Calculated properties

Task: estimate the r2SCAN result for Co₃Pt₃Ni₂ in Fmmm (remark: doubtful: the cell and its end members may not have kept one structure).
Answer: formation energy referenced to the Pm-3m phases of Co₃Ni and Pt₃Ni -62.35 meV/atom